First-principles data

We ran r2SCAN on CuNbTi$_2$ (Fm$\bar{3}$m) and found that its mean atomic volume is 16 A^3/atom.
When β-Sn (I41/amd) (+1.6% biaxial strain in the (100) plane) is calculated with PBEsol, the lowest optical-branch frequency at the BZ center (negative for an imaginary mode) is 41.33 cm⁻¹.